At the r²SCAN+rVV10 level, the (100) surface plane of tetragonal B1 Cu1 Hg2 S4 in I-4 (8.2-Å-thick slab) shows a surface energy of 0.9 J/m2.
According to BEEF-vdW, the (100) surface plane of orthorhombic Cd2 Hg2 Mg1 S5 in Imm2 (8.2-Å-thick slab) (remark: doubtful: it includes the strain energy of another functional's geometry) has a surface energy of 0.4 J/m2.
According to MACE-MPA-0 (machine-learned potential), the (001) surface plane of β-potassium tetrahydroborate (16.3-Å-thick slab) has a surface energy of 0.2 J/m2.
According to WC, the (110) surface plane of cubic Al2 Co1 Rh1 in Fm-3m (12.3-Å-thick slab) (remark: doubtful: it includes the strain energy of another functional's geometry) has a surface energy of 2.1 J/m2.
According to DFT-HSE06, the (001) surface plane of tetragonal Au8 Cu1 in I4/mmm (7.9-Å-thick slab) (remark: doubtful: it includes the strain energy of another functional's geometry) has a surface energy of 1.0 J/m2.
At the optPBE-vdW level, the (10-10) surface plane of hexagonal Bi2 Ga1 Zr6 in P-62m (6.6-Å-thick slab) (remark: doubtful: it includes the strain energy of another functional's geometry) shows a surface energy of 1.4 J/m2.
According to DFT-HSE06, the (11-20) surface of BaSrPtSi in R3m (4.3 Å film) (remark: doubtful: it includes the strain energy of another functional's geometry) has a surface energy of 0.6 J/m2.
According to DFT-PBEsol, the (101) surface plane of tetragonal Rh5 Zn1 in P4/mmm (7.8-Å-thick slab) has a surface energy of 2.5 J/m2.
At the DFT-PBEsol level, the (11-20) surface plane of hexagonal As1 Cu1 Mg1 in P6_3mc (6.1-Å-thick slab) shows a surface energy of 0.9 J/m2.
At the HSEsol level, the (10-11) surface plane of trigonal Mg1 N2 Zn2 in P-3m1 (12.8-Å-thick slab) (remark: doubtful: it includes the strain energy of another functional's geometry) shows a surface energy of 1.3 J/m2.
According to DFT-PBEsol, the (010) surface plane of orthorhombic Co2 Cu1 Ru3 in Amm2 (3.9-Å-thick slab) has a surface energy of 3.0 J/m2.
At the r²SCAN+rVV10+SOC level, the (110) surface of Hf2RuRh in Fm-3m (9.1 Å film) shows a surface energy of 2.2 J/m2.
At the HISS level, the (001) surface of ScBiO3 in P21/c (11.3 Å film) (remark: doubtful: it includes the strain energy of another functional's geometry) shows a surface energy of 0.4 J/m2.
According to DFT-PBEsol, the (11-20) surface plane of rhombohedral C1 Ga1 Ti6 in R-3 (7.7-Å-thick slab) has a surface energy of 2.2 J/m2.
According to DFT (LDA), the (110) surface plane of tetragonal Ga1 Ni1 Sc2 in P4/mmm (4.5-Å-thick slab) (remark: doubtful: it includes the strain energy of another functional's geometry) has a surface energy of 1.5 J/m2.
According to r²SCAN+SOC, the (100) surface plane of monoclinic Bi1 Sb3 Se6 in P2_1/m (11.4-Å-thick slab) (remark: doubtful: it includes the strain energy of another functional's geometry) has a surface energy of 0.2 J/m2.
According to r²SCAN+rVV10, the (110) surface plane of orthorhombic Br1 F3 Pd1 Rb2 in Amm2 (7.2-Å-thick slab) (remark: doubtful: it includes the strain energy of another functional's geometry) has a surface energy of 0.3 J/m2.
According to DFT-r2SCAN, the (100) surface plane of tetragonal Ir2 La1 Sb1 Sn1 in P4/nmm (4.4-Å-thick slab) has a surface energy of 0.9 J/m2.
At the DFT-HSE06 level, the (110) surface plane of tetragonal Ba5 Ga1 Mg4 in P4/mmm (8.8-Å-thick slab) (remark: doubtful: it includes the strain energy of another functional's geometry) shows a surface energy of 0.4 J/m2.
At the EAM (force field) level, the (010) surface plane of monoclinic Al2 Cu2 Ni1 in Cm (7.1-Å-thick slab) shows a surface energy of 1.4 J/m2.
At the DFT-PBEsol level, the (0001) surface of ScPd3Au3 in R-3 (9.3 Å film) shows a surface energy of 1.3 J/m2.
At the r²SCAN+rVV10 level, the (110) surface plane of orthorhombic NiMoO4 (nickel(II) molybdate) in Cmcm (9.4-Å-thick slab) (remark: doubtful: it includes the strain energy of another functional's geometry) shows a surface energy of 2.4 J/m2.
At the DFT-HSE06 level, the (101) surface plane of tetragonal Al2 Rh3 W1 in P4/mmm (11.0-Å-thick slab) (remark: doubtful: it includes the strain energy of another functional's geometry) shows a surface energy of 2.7 J/m2.
According to MACE-MPA-0+D3(BJ) (machine-learned potential), the (010) surface plane of orthorhombic Cd1 S3 Te2 Zn4 in Imm2 (8.1-Å-thick slab) has a surface energy of 0.5 J/m2.